Simulation summary

At the r2SCAN+rVV10 level, a short-circuited RhAl(110)/wurtzite AlN(0001)/RhAl(110) capacitor (8 cation planes thick, CsCl-type RhAl strained to fit the film, abrupt single-domain model, polarized from bottom to top, with one N vacancy in the outermost layer at the top interface, one per 83 Å², neutral cell, planes counted from the interface that the polarization points away from) (remark: not checked against measurements; the electrode is strained by up to 6.4%) shows a Fermi-level-referenced band shift from the defect at cation plane 7 of -0.12 eV and a Fermi-level-referenced band shift from the defect at cation plane 8 of -0.17 eV.
At the r2SCAN+rVV10 level, a shorted capacitor of wurtzite Al0.67Sc0.33N (0001) between Ti-ended TiN(111) electrodes (8 cation planes thick, ordered alloy with zigzag chains of the rarer cation, rock-salt TiN strained to fit the film, abrupt single-domain model, polarized from bottom to top, with one added H atom in the layer of cation plane 6 from the bottom, one per 55 Å², neutral cell, planes counted from the interface that the polarization points away from) (remark: not checked against measurements; the electrode is strained by up to 5.6%) shows a Fermi-level-referenced band shift from the defect at cation plane 7 of -0.49 eV and a Fermi-level-referenced band shift from the defect at cation plane 8 of -0.24 eV.
According to r2SCAN+rVV10, a short-circuited IrAl(110)/wurtzite AlN(0001)/IrAl(110) capacitor (8 cation planes thick, CsCl-type IrAl strained to fit the film, abrupt single-domain model, polarized from bottom to top, with one N moved from the film's outermost layer into the electrode at the bottom interface, one per 83 Å², neutral cell, planes counted from the interface that the polarization points away from) (remark: not checked against measurements; the electrode is strained by up to 5.8%; an electrode reconstructed; the defect may be spread over several sites) has a Fermi-level-referenced band shift from the defect at cation plane 7 of -0.05 eV.
At the r2SCAN+rVV10 level, (0001)-oriented wurtzite AlN between shorted (110)-oriented tungsten electrodes (8 cation planes thick, bcc W strained to fit the film, abrupt single-domain model, polarized from bottom to top, with one N vacancy in the layer of cation plane 4 from the bottom, one per 42 Å², neutral cell, planes counted from the interface that the polarization points away from) (remark: not checked against measurements) shows a Fermi-level-referenced band shift from the defect at cation plane 7 of -0.49 eV and a Fermi-level-referenced band shift from the defect at cation plane 8 of -0.14 eV.